Calculated properties

With r²SCAN+rVV10, we obtain for 1T-niobium ditelluride [P-3m1] (remark: the magnetic order is undecided) a magnetization M of 0.00 Bohr magnetons per atom.

Calculations on HgIn2Te [R-3m] with r²SCAN+rVV10 yield a magnetization M of 0.00 Bohr magnetons per atom.

Calculations on Ge2SeS [P-1] with r²SCAN+rVV10 yield a ρ_calc of 4.74 g/cm^3, an E_compound − E_competing phases of 30 meV/atom and an atomization energy per atom of 3.72 eV/atom.

With a fit to the RPA's screening (on r²SCAN's bands), we obtain for pseudobrookite Sc2TiO5 a reciprocal screening length of 1.38 Å⁻¹.

With r2SCAN meta-GGA, we obtain for CsGd2CuTe4 [C2/m] (remark: the magnetic order is undecided) a magnetization M of 0.29 Bohr magnetons per atom.

With r2SCAN meta-GGA, we obtain for the (110) surface of antiperovskite Sc3InN [Pm-3m] a work function of 2.80 eV.

With r2SCAN meta-GGA, we obtain for a (100) slab of ZnAl2GeN4 [Pmn21] a surface energy of 2.21 J/m2.

Calculations on barium manganese arsenide [I4/mmm] with r2SCAN meta-GGA yield a magnetization M of 0.00 Bohr magnetons per atom.

With r2SCAN meta-GGA, we obtain for a (010) slab of CuAlTeS [Cc] a VBM depth below vacuum of 5.37 eV.

Experimentally, AlP (F-43m) has a band gap of 2.5 eV (300 K). With HSE06 hybrid DFT, we obtain for zinc-blende aluminum phosphide a calculated band gap of 2.29 eV.

Calculations on NaSrVO4 [Cmcm] with derived from the RPA on formation and cohesion (on r²SCAN's orbitals) yield a RPA-calculated energy of formation per atom of oxygen of -4.78 eV.

Calculations on tetragonal bismuth titanate with HSE06 hybrid DFT yield a calculated direct band gap of 3.66 eV.

Calculations on Cs3OCl [Pm-3m] with r2SCAN meta-GGA yield a magnetization M of 0.00 Bohr magnetons per atom.

In the lab, Sc2S3 (Fddd) shows a density of 2.91 g/cm³ (orthorhombic, 298 K) and a cohesive energy of 5.71 eV per atom (heats of formation). With r2SCAN meta-GGA, we obtain for scandium(III) sulfide [Fddd] a ρ_calc of 2.89 g/cm^3, an E_compound − E_competing phases of -126 meV/atom and an atomization energy per atom of 5.58 eV/atom.

With r2SCAN meta-GGA, we obtain for KCu2VS4 [Ama2] a magnetization M of 0.00 Bohr magnetons per atom.

In experiments on Ti3O5 (C2/m), the formation enthalpy is -584 kcal/mol (298 K). Calculations on γ-trititanium pentoxide [C2/c] with r2SCAN meta-GGA yield an E_f of -3.23 eV/atom.

Calculations on Sc2Co [I4/mcm] with r2SCAN meta-GGA yield an elastic shear modulus of 12 GPa and a Young modulus of 35 GPa.

Calculations on Na2MnGeS4 [I-4] with HSE06 hybrid DFT yield a calculated band gap of 3.39 eV.

With r²SCAN+rVV10, we obtain for the (103) surface of defect chalcopyrite HgGa2S4 [I-4] a surface energy of 0.69 J/m2.

With r2SCAN meta-GGA, we obtain for Pb2HfZrO6 [R3] an elastic shear modulus of 59 GPa and a Young modulus of 145 GPa.

With HSE06 hybrid DFT, we obtain for Mg3SiO4F2 norbergite a calculated band gap of 7.19 eV.

With r2SCAN meta-GGA, we obtain for the (100) surface of B20 MnSi [P213] a surface energy of 1.86 J/m2.

With r2SCAN meta-GGA, we obtain for SrRh2H7 [I4/mmm] a ρ_calc of 4.92 g/cm^3, an E_compound − E_competing phases of 191 meV/atom, an atomization energy per atom of 3.09 eV/atom and a D(EF) of 0.14 per eV per atom.

With r²SCAN+rVV10, we obtain for CaCoB [P4/nmm] a magnetization M of 0.00 Bohr magnetons per atom.